Simulation summary

| Compound | Space group | System | Functional | Remark | Result |
|---|---|---|---|---|---|
| an isolated pair of neutral Co and Rb atoms | - | lowest electronic state found, spin-unrestricted | scalar-relativistic LDA | unlike r2SCAN's | net number of unpaired spins at a separation of 0.4 Å 2; net number of unpaired spins at a separation of 1.8 Å 0.00 |
| wurtzite gallium nitride | P6<sub>3</sub>mc, hexagonal | Li-Si pair (Li<sub>Ga</sub>–Si<sub>Ga</sub>), charge -1, Cs symmetry, local vibrational mode: the 3rd highest of 5 found about its light atoms | HSE06 at r2SCAN's lattice | further local modes may be missing; may lie within the host's longitudinal optical band | harmonic frequency 765 1/cm |
| the reaction cyclo[CCH(O)CH2CH2CCHCH2CH2]* → cyclo[CCH(O)CH2CH2CCHCH2CH]* + H* on Ru(0001) | - | - | rev-vdW-DF2 | this method missed its lab check | transition-state energy relative to the adsorbed reactant 0.33 eV |
| cyclo[CH(O)CH<sub>2</sub>CH<sub>2</sub>CHCHCH<sub>2</sub>CH<sub>2</sub>CH]* + O* → cyclo[CCH<sub>2</sub>CH<sub>2</sub>CH(O)CHCH<sub>2</sub>CH<sub>2</sub>CH]* + OH* on Rh(211) | - | - | harmonic transition-state theory on RPBE//rev-vdW-DF2 | - | log10 of the forward rate constant in s⁻¹ at 200 °C, per site at unit coverages -0.6; log10 of the forward rate constant in s⁻¹ at 300 °C, per site at unit coverages 1.7; log10 of the forward rate constant in s⁻¹ at 400 °C, per site at unit coverages 3.4; common logarithm of the rate constant of the back reaction in s⁻¹ per site, at 300 °C and unit coverages -1.2 |
| amorphous ternary oxide containing indium and gallium in a mole ratio of 1 to 2 | - | O atom (bonded to 1 In and 2 Ga; 3.19 Å from the defect) at interstitial H (charge -1; as H on metal; nearest metals In at 1.8 Å, Ga at 2.1 Å, Ga at 3.1 Å, Ga at 3.4 Å and Ga at 3.7 Å) | r2SCAN | such values missed their lab check; a learned potential made the glass; usually not the lowest form at this charge | ¹⁷O QCC (C_Q) 5.43 MHz; asymmetry parameter of the nuclear quadrupole interaction 0.82 |
| α-cristobalite SiO<sub>2</sub>(101) surface with a single-silanol density of 4.9 nm⁻² | - | reaction O-Hf(C5H5)(NMe2)2* + HCOOH → O-Hf(C5H5)(NMe2)(O2CH)* + HNMe2 (co-reactant's ligand exchange; following O-H* + HfCp(NMe2)3 → O-Hf(C5H5)(NMe2)2* + HNMe2; the grafted Hf is bonded to one O of the surface), 1.63 nm² cell | HSE06-D3(BJ)//r2SCAN+rVV10 | not checked against measurements | reactant adsorption energy (negative if bound) -0.40 eV; energy of the separated products relative to the separated reactants -0.84 eV; energy of the separated products relative to the separated reactants, at the best site found -0.88 eV; reaction energy excluding product desorption (separated reactants to adsorbed products) -1.30 eV; desorption energy of the volatile product 0.46 eV |
| unsupported 5-cation-layer HfO<sub>2</sub> (010) slab cleaved from the centrosymmetric orthorhombic Pbcn phase | - | indexed on a 4.9 × 5.7 × 5.2 Å cell, bare | one-shot HSE06 on r2SCAN+rVV10 orbitals and geometries | this method missed its lab check; the k-mesh can miss a band edge | bulk-referenced ionization potential (average of the two surfaces) 8.57 eV |
| freestanding (011)-oriented Hf<sub>0.5</sub>Zr<sub>0.5</sub>O<sub>2</sub> thin film 8 cation layers thick, cut from the ferroelectric orthorhombic Pca2_1 phase | - | polar axis c, Hf and Zr in alternate planes, with 3 × (O replaced by 2 F) on each face per 37 Å² cell | r2SCAN+rVV10 | not checked against measurements; rough | energy of an S = 1 state with respect to the S = 0 state 4.7 eV |
| the gas-phase dissociation Si(OSiH3)⁺ → Si + SiH3O⁺ (rearranged) | - | - | ωB97M-V//ωB97X-D3(BJ) | not checked against measurements | dissociation energy (T = 0 K) 5.31 eV |
| amorphous 1:1:4 indium-gallium-zinc oxide | - | Ga atom (bonded to 4 O at 1.82 to 1.87 Å) (the 2nd highest in coupling of 3 such), defect-free, quenched sample 2 | r2SCAN with semicore states | such values missed their lab check; a learned potential made the glass | C_Q (e²qQ/h) of ⁷¹Ga 17.3 MHz |
| beta-gallium oxide | - | C-N pair (C<sub>O</sub>–N<sub>O</sub>), charge 0, spin 1/2, on the O site with 3 Ga at a mean 1.87 Å and the O site with 3 Ga at a mean 1.87 Å, about Cs symmetry, nucleus: Ga with 4 O at 1.84 to 1.87 Å, 4.75 Å from the atom with the most spin, mean of 2 alike | PBEsol on HSE06 geometries | this charge is never the stable one | nuclear quadrupole coupling constant (NQCC) of gallium-69 15.1 MHz; N↑ − N↓ in the atom's Voronoi cell 0.003 electrons |
| tetragonal P42/nmc HfO<sub>2</sub> with La substituting 6.25% of the cation sites and F substituting 3.12% of the anion sites | - | stress-free, one quasi-random Hf30La2O62F2 cell | LDA | the same calculation in r2SCAN+rVV10 missed its lab check; linear only in small fields; functionals disagree widely | average clamped static dielectric constant 43.0; smallest principal static relative permittivity, strain-clamped 22.1; intermediate principal static dielectric constant at constant strain 44.5; greatest principal value of the static relative permittivity tensor at zero strain change 62.5 |
| Al(Me-amd)Cl2(ads) → AlCl2(ads) + Me-amd(ads) on Al3Sc(111) (Al/Sc-terminated) | - | Me-amd: N,N'-dimethylacetamidinate | harmonic transition-state theory on optB88-vdW//rev-vdW-DF2 | the same calculation in rev-vdW-DF2 missed its lab check on barriers | common logarithm of the rate constant of the back reaction in s⁻¹ per site, at 300 °C and unit coverages 9.2; log₁₀ of the surface reaction probability per collision from the gas phase at 300 °C 0.0 |
| amorphous InGaZnO4 of low density (4.75 g/cm³) | - | random atom, defect-free | LAK ΔSCF on r2SCAN geometries | not checked against measurements; a learned potential made the glass | ΔE<sub>B</sub>(O 1s) averaged over the 7 sites with a first coordination shell of 2 Ga and 1 Zn, measured from the mean O value in the film without defects 0.34 eV; ΔE<sub>B</sub>(O 1s) averaged over the 9 sites with a first coordination shell of 2 In and 1 Ga, measured from the mean O value in the film without defects -0.18 eV; mean O 1s core-level binding-energy shift over the 3 sites bonded to 2 In, 1 Ga and 1 Zn (relative to the O mean in the defect-free film) 0.12 eV; ΔE<sub>B</sub>(O 1s) averaged over the 4 sites with a first coordination shell of 2 In and 1 Zn, measured from the mean O value in the film without defects -0.58 eV; ΔE<sub>B</sub>(O 1s) averaged over the 6 sites with a first coordination shell of 1 In and 2 Ga, measured from the mean O value in the film without defects 0.42 eV; mean O 1s core-level binding-energy shift over the 14 sites bonded to 1 In, 1 Ga and 1 Zn (relative to the O mean in the defect-free film) -0.13 eV |
| amorphous 3:1:2 indium-gallium-zinc oxide | - | O atom (neighbours Ga at 1.86 Å (which has 4 O), Zn at 2.00 Å (4 O), In at 2.23 Å (5 O); H at 2.20 Å; 2.2 Å from the defect) at interstitial H (charge 0; as H on metal; nearest metals Zn at 1.7 Å, Zn at 1.9 Å, In at 2.7 Å, Ga at 3.1 Å and In at 3.3 Å) | LAK on r2SCAN geometries | a learned potential made the glass; the structure isn't a minimum in HSE06; this form is never the stable one in HSE06 | ¹⁷O a<sub>iso</sub> -82.0 MHz; smallest-magnitude ¹⁷O A-tensor principal component -49.0 MHz; intermediate-magnitude principal value of the ¹⁷O hyperfine tensor -50.0 MHz; ¹⁷O hyperfine tensor eigenvalue of greatest magnitude -146 MHz |
| N vacancy near the interface of Si<sub>3</sub>N<sub>4</sub> on the polar faces of GaN | - | 1.5 Å into the amorphous Si3N4 from interface 1, the Ga face, (0001), of GaN against Si3N4, total charge +1, reaction: the N vacancy + H2 → 2 H on its cations | r2SCAN | one path at one site in one model; the bonds that change differ from those named; not checked against measurements | forward activation energy 0.48 eV; E<sub>a</sub>,rev 0.98 eV; E<sub>FS</sub> − E<sub>IS</sub> -0.50 eV |
| single gas-phase pair of neutral Br and Zr atoms | - | lowest electronic state found, relative to the separate atoms | scalar-relativistic CCSD(T) | not checked against measurements | pair interaction energy at an interatomic distance of 0.9 Å 274.6 eV; pair interaction energy at an interatomic distance of 1 Å 181.8 eV; pair interaction energy at an interatomic distance of 1.1 Å 121.6 eV; pair interaction energy at an interatomic distance of 1.2 Å 81.65 eV; pair interaction energy at an interatomic distance of 1.3 Å 54.55 eV; pair interaction energy at an interatomic distance of 1.4 Å 35.53 eV |
| elementary step Al(Me-AMD)Cl* → AlCl* + Me-AMD* over the Al–Co-terminated (110) surface of CoAl | - | Me-amd: N,N'-dimethylacetamidinate | harmonic transition-state theory on rev-vdW-DF2 | this method missed its lab check on barriers | log10 k<sub>f</sub>(200 °C) in s⁻¹ 8.5; log10 k<sub>f</sub>(300 °C) in s⁻¹ 8.8; log10 k<sub>f</sub>(400 °C) in s⁻¹ 9.0; common logarithm of the rate constant of the back reaction in s⁻¹ per site, at 300 °C and unit coverages 9.7 |
| wurtzite Al0.67Sc0.33N with Hf on 4.17% of the cation sites and C on 4.17% of the anion sites | - | stress-free, one quasi-random Al30Sc16Hf2C2N46 cell | r2SCAN+rVV10 | - | mean Bader net atomic charge on aluminum 2.49 e; mean Bader net atomic charge on scandium 1.88 e; mean Bader net atomic charge on hafnium 2.28 e; mean Bader net atomic charge on nitrogen -2.26 e; mean Bader net atomic charge on carbon -2.76 e |
| bare (0001) surface of α-Al<sub>2</sub>O<sub>3</sub> | - | C atom (bonded to 3 H and C; C-C 1.49 Å) of intact adsorbed acetone, coverage 0.73 per nm² | r2SCAN ΔSCF on r2SCAN+rVV10 geometries | not checked against measurements | initial-state part of the C 1s shift (relative to C bonded to 3 H and C in gaseous acetone) 1.46 eV |
| loss of a C atom from CCCCC* to give CCCC* + C* on an Al-terminated θ-CuAl<sub>2</sub>(001) slab | - | - | rev-vdW-DF2 | the surface itself rearranges | stretched C–C distance of the dissociating bond in the transition state 2.37 angstrom; imaginary frequency of the transition state (magnitude, rigid slab) 206 1/cm; q<sub>Bader</sub>(ads) at the TS -5.04 e; ZPE correction to E<sub>a</sub>,fwd -0.06 eV |
| bare Cu(111) substrate | - | ordered monolayer of the phosphonic acid C6H7O3P (R-PO(OH)2 → RPO3* + H2, R = phenyl), 4.55 molecules per nm², 2 per cell | r2SCAN+rVV10 on rev-vdW-DF2 geometries | not checked against measurements | ΔE<sub>rxn</sub> per molecule (vs uncoated surface + gas, negative if favourable) -1.42 eV; WF of the uncoated surface 4.96 eV |
| outward diffusion of H at the Ir(111) surface | - | the most weakly bound atom of an adsorbed layer of 15.5 H atoms/nm² (9 per cell), with the others left on the surface, from its most stable site 2.15 to 4.3 Å deep to that up to 2.15 Å deep, no tunneling | RPBE + harmonic transition-state theory on rescaled rev-vdW-DF2 geometries and vibrations | not checked against measurements | log₁₀(k/s⁻¹) at 200 °C 8.5; log₁₀(k/s⁻¹) at 300 °C 9.1; log₁₀(k/s⁻¹) at 400 °C 9.6 |
| TaIrSi | Pnma, orthorhombic | r2SCAN structure, axes b < a < c | r2SCAN | - | a-axis ρ₀λ figure of merit in the constant-mean-free-path approximation 51.4 ×10⁻¹⁶ Ω m²; ρλ along the b axis at constant λ 35.9 ×10⁻¹⁶ Ω m²; resistivity–mean free path product for transport along c, constant-λ approximation 59.8 ×10⁻¹⁶ Ω m²; resistivity × mean free path (constant MFP, based on direction-averaged conductivity) 46.9 ×10⁻¹⁶ Ω m² |